Simulation summary

Formula  Space group  Case  Theory  Remark  Result
Sr2LaGeN  Pnma, #62  temperature: 300, bands: hse06, doping: 20  Boltzmann transport at a constant relaxation time (r2SCAN's bands fitted to HSE06's, with spin-orbit coupling)  -  Seebeck coefficient at 300 K and a hole concentration of 10²⁰ cm⁻³ in the constant relaxation time approximation 65 μV K⁻¹; hole m*_cond at p = 10²⁰ cm⁻³ and 300 K 0.55 m₀; Fermi surface complexity factor at 300 K for a hole concentration of 10²⁰ cm⁻³ 0.8; power factor S²σ at optimal hole doping at 300 K for a relaxation time of 10 fs 2.9 μW/(cm K²); doping-optimized p-type power factor along the most favorable axis at 300 K for a 10 fs scattering time 5.4 μW/(cm K²); p-type PF_best/PF_worst at 300 K and the optimal doping for the best axis 3.9
NbGe (niobium germanide)  Pnma, #62  -  r2SCAN meta-GGA  -  E_f -0.18 eV atom⁻¹
TlVCl6 (thallium vanadium chloride)  C2/c, #15  -  r2SCAN+rVV10  -  orientation-averaged dn/dp 130.78 10⁻³ per GPa; maximum stress-optic coefficient 255.72 per TPa; maximum acousto-optic figure of merit M2 for longitudinal waves 1381.9 10⁻¹⁵ s³/kg; maximum Brillouin figure of merit n⁷p²/(ρv) 6112 10⁻⁹ m² s/kg
NiZn2Ga intermetallic  P63/mmc, #194  -  r2SCAN meta-GGA  -  net spin moment 0.00 μB per atom
(C2H6)(CH4)(HCl)2(PClF2)  P1, #1  (210) surface  r2SCAN+rVV10  perhaps lowered by a distortion  γ_surf 0.08 J/m²
Li2GeSe2  P21/m, #11  -  HSE06 hybrid DFT  -  calculated band gap 1.08 eV
Ni2CrWO8 (nickel chromium tungsten oxide)  Amm2, #38  -  r2SCAN meta-GGA  -  calculated band gap 1.93 eV
Mn5Ti3Ge2O20  P2/m, #10  -  r2SCAN+U  -  largest atomic magnetic moment 2.60 μ_B; spontaneous magnetization 0.00 T; magnetic energy difference ΔE = E_other − EFM (lowest-energy other order) -6 meV per magnetic atom
Ra2SiO4  Pnma  -  DD-RSH-CAM with spin-orbit coupling  -  calculated band gap 7.40 eV
ZnSi2O5  Cccm, #66  -  r2SCAN meta-GGA  -  net spin moment 0.00 μB per atom
TlBiW2O8  I-4  -  r2SCAN+rVV10  -  E_f -1.95 eV atom⁻¹
LuScPd4SnGe  P4/mmm, #123  -  r2SCAN meta-GGA  -  rigidity modulus 29.4 GPa; elastic modulus (E) 82.2 GPa